Calculated properties

* W2AlNiO8 in P1: r2SCAN+U and HSE06 (remark: signs depend on the cell's orientation) piezoelectric strain coefficient (d11) -0.1 pC/N, piezoelectric strain coefficient (d12) 0.9 pC/N, piezoelectric strain coefficient (d13) 0.3 pC/N, piezoelectric strain coefficient (d14) 7.4 pC/N, piezoelectric strain coefficient (d15) 2.5 pC/N, piezoelectric strain coefficient (d16) -0.3 pC/N
* ordered Mg0.75Hg0.25O in Pmn2_1: DFT (r2SCAN) (remark: signs depend on the cell's orientation) piezoelectric strain coefficient (d15) -13.8 pC/N, piezoelectric strain coefficient (d24) -14.1 pC/N, piezoelectric strain coefficient (d31) -7.2 pC/N, piezoelectric strain coefficient (d32) -8.0 pC/N, piezoelectric strain coefficient (d33) 15.1 pC/N
* Ca3Fe2TiO8 in P21: r2SCAN+U and HSE06 (remark: signs depend on the cell's orientation) piezoelectric strain coefficient (d14) 0.1 pC/N, piezoelectric strain coefficient (d16) -3.6 pC/N, piezoelectric strain coefficient (d21) 2.8 pC/N, piezoelectric strain coefficient (d22) -2.9 pC/N, piezoelectric strain coefficient (d23) 0.9 pC/N, piezoelectric strain coefficient (d25) -0.1 pC/N
* WO5P in P2_12_12_1: r2SCAN+U and HSE06 (remark: signs depend on the cell's orientation) piezoelectric strain coefficient (d14) -2.1 pC/N, piezoelectric strain coefficient (d25) -5.2 pC/N, piezoelectric strain coefficient (d36) -3.3 pC/N
* ZnGaAlTe3Se in P1: r2SCAN+rVV10 and r2SCAN (remark: signs depend on the cell's orientation) piezoelectric strain coefficient (d31) 0.0 pC/N, piezoelectric strain coefficient (d32) 0.7 pC/N, piezoelectric strain coefficient (d33) -0.6 pC/N, piezoelectric strain coefficient (d34) 0.3 pC/N, piezoelectric strain coefficient (d35) 0.0 pC/N, piezoelectric strain coefficient (d36) -2.0 pC/N
* matteuccite (NaHSO4·H2O): DFT (r2SCAN) (remark: signs depend on the cell's orientation) piezoelectric strain coefficient (d31) 4.7 pC/N, piezoelectric strain coefficient (d32) -0.9 pC/N, piezoelectric strain coefficient (d33) 1.1 pC/N, piezoelectric strain coefficient (d35) -14.1 pC/N
* YAsS3 in Ama2: r2SCAN+rVV10 and r2SCAN (remark: signs depend on the cell's orientation) piezoelectric strain coefficient (d15) -8.0 pC/N, piezoelectric strain coefficient (d24) 5.2 pC/N, piezoelectric strain coefficient (d31) 5.4 pC/N, piezoelectric strain coefficient (d32) -4.7 pC/N, piezoelectric strain coefficient (d33) -3.9 pC/N
* AlCdAsSe in R3m: r2SCAN+rVV10 and r2SCAN (remark: signs depend on the cell's orientation) piezoelectric strain coefficient (d15) -1.6 pC/N, piezoelectric strain coefficient (d22) -0.9 pC/N, piezoelectric strain coefficient (d31) -0.9 pC/N, piezoelectric strain coefficient (d33) 2.4 pC/N
* Ba2GeS5 in Cm: r2SCAN+rVV10 and r2SCAN (remark: signs depend on the cell's orientation) piezoelectric strain coefficient (d11) 5.2 pC/N, piezoelectric strain coefficient (d12) 1.9 pC/N, piezoelectric strain coefficient (d13) -1.4 pC/N, piezoelectric strain coefficient (d15) 4.7 pC/N, piezoelectric strain coefficient (d24) 27.0 pC/N, piezoelectric strain coefficient (d26) -33.9 pC/N
* VCuAg2Te4 in P-42m: r2SCAN+rVV10 and r2SCAN (remark: signs depend on the cell's orientation) piezoelectric strain coefficient (d14) 13.5 pC/N, piezoelectric strain coefficient (d36) 23.6 pC/N
* Co3ZnF8 in C222: r2SCAN+U and HSE06 (remark: signs depend on the cell's orientation) piezoelectric strain coefficient (d14) 1.8 pC/N, piezoelectric strain coefficient (d25) 1.1 pC/N, piezoelectric strain coefficient (d36) 1.0 pC/N
* CoCaOS in P6_3mc: r2SCAN and HSE06 (remark: signs depend on the cell's orientation) piezoelectric strain coefficient (d15) 7.7 pC/N, piezoelectric strain coefficient (d31) 3.9 pC/N, piezoelectric strain coefficient (d33) -4.9 pC/N
* MnMg5Sb4 in P3m1: r2SCAN+rVV10 and PBEsol+U (remark: signs depend on the cell's orientation) piezoelectric strain coefficient (d15) 4.3 pC/N, piezoelectric strain coefficient (d22) -3.0 pC/N, piezoelectric strain coefficient (d31) 1.4 pC/N, piezoelectric strain coefficient (d33) -2.4 pC/N
* CeHf3O8 in P1: DFT (r2SCAN) (remark: signs depend on the cell's orientation) piezoelectric strain coefficient (d31) -1.0 pC/N, piezoelectric strain coefficient (d32) 0.3 pC/N, piezoelectric strain coefficient (d33) 3.2 pC/N, piezoelectric strain coefficient (d34) -0.4 pC/N, piezoelectric strain coefficient (d35) 0.1 pC/N, piezoelectric strain coefficient (d36) 6.0 pC/N
* WSe2 in P-6m2: r2SCAN+rVV10 and r2SCAN (remark: signs depend on the cell's orientation) piezoelectric strain coefficient (d22) 1.1 pC/N
* cadmium diphosphide in Pna2_1: DFT (r2SCAN) (remark: signs depend on the cell's orientation) piezoelectric strain coefficient (d15) -0.4 pC/N, piezoelectric strain coefficient (d24) 1.3 pC/N, piezoelectric strain coefficient (d31) -1.0 pC/N, piezoelectric strain coefficient (d32) -0.1 pC/N, piezoelectric strain coefficient (d33) 0.5 pC/N
* NdKGeS4 in P2_1: r2SCAN+rVV10 and r2SCAN (remark: signs depend on the cell's orientation) piezoelectric strain coefficient (d14) -0.8 pC/N, piezoelectric strain coefficient (d16) -3.4 pC/N, piezoelectric strain coefficient (d21) 1.4 pC/N, piezoelectric strain coefficient (d22) 8.5 pC/N, piezoelectric strain coefficient (d23) -5.1 pC/N, piezoelectric strain coefficient (d25) 0.0 pC/N
* Al3YN4 in Cm: DFT (r2SCAN) (remark: signs depend on the cell's orientation) piezoelectric strain coefficient (d31) -4.4 pC/N, piezoelectric strain coefficient (d32) 2.6 pC/N, piezoelectric strain coefficient (d33) 0.3 pC/N, piezoelectric strain coefficient (d35) -1.6 pC/N
* Ca2V3O8 in P63: r2SCAN+U and HSE06 (remark: signs depend on the cell's orientation) piezoelectric strain coefficient (d14) -76.0 pC/N, piezoelectric strain coefficient (d15) 23.6 pC/N, piezoelectric strain coefficient (d31) 1.0 pC/N, piezoelectric strain coefficient (d33) 0.6 pC/N
* Fe2BaSe3 in Pmc2_1: r2SCAN+rVV10 and PBEsol+U (remark: signs depend on the cell's orientation) piezoelectric strain coefficient (d15) -6.1 pC/N, piezoelectric strain coefficient (d24) -4.7 pC/N, piezoelectric strain coefficient (d31) 2.7 pC/N, piezoelectric strain coefficient (d32) 0.6 pC/N, piezoelectric strain coefficient (d33) -7.3 pC/N
* Hf2Pt2AlBi in I-42d: DFT (r2SCAN) (remark: signs depend on the cell's orientation) piezoelectric strain coefficient (d14) -1.0 pC/N, piezoelectric strain coefficient (d36) 0.5 pC/N
* CdCu2SiTeSe3 in Cm: DFT (r2SCAN) (remark: signs depend on the cell's orientation) piezoelectric strain coefficient (d31) -0.2 pC/N, piezoelectric strain coefficient (d32) -1.3 pC/N, piezoelectric strain coefficient (d33) 1.5 pC/N, piezoelectric strain coefficient (d35) -0.7 pC/N
* GeSiON2 in P2_1: DFT (r2SCAN) (remark: signs depend on the cell's orientation) piezoelectric strain coefficient (d34) -2.1 pC/N, piezoelectric strain coefficient (d36) 1.7 pC/N
* Ba5Si2N6 in P2_12_12_1: DFT (r2SCAN) (remark: signs depend on the cell's orientation) piezoelectric strain coefficient (d14) -9.6 pC/N, piezoelectric strain coefficient (d25) -22.7 pC/N, piezoelectric strain coefficient (d36) -2.5 pC/N